Computed values

- β-Si$_{3}$N$_{4}$(0001) functionalized with NH$_{2}$ at 6.0/nm² and NH at 6.0/nm², band of the bend of CH bonded to two C and Ru (mixed with the wag of CH2 bonded to two C; the 3rd highest in wavenumber of 7 such; 2 modes per cell) at the reacting site after the step Ru(chd)(CO)3 → Ru(chd)(CO)2* + CO (chd = 1,3-cyclohexadiene), 1.5 nm² cell: r2SCAN+rVV10 (remark: such values missed their lab check in r2SCAN+rVV10; the product may have lower forms) minimum harmonic wavenumber among the band's modes 1129 cm-1, upper end of the band's harmonic frequency range 1155 cm-1
- hydroxylated (101) face of α-cristobalite SiO$_{2}$ with 4.9 OH nm⁻² present as single silanols, band of the Si-O stretch of OH bonded to Si (mixed with the motion of the slab's own bonds; 2 modes per cell) at the reacting site after the step O-H* + Si(nPr)Cl3 → O-Si(nPr)Cl2* + HCl, 1.6 nm² cell: r2SCAN+rVV10 (remark: such values missed their lab check in r2SCAN+rVV10; the product may have lower forms) minimum harmonic wavenumber among the band's modes 952 cm-1, upper end of the band's harmonic frequency range 987 cm-1, harmonic frequency ω seen with the IR field perpendicular to the surface plane 973 cm-1, harmonic vibrational wavenumber for polarisation in the surface plane 978 cm-1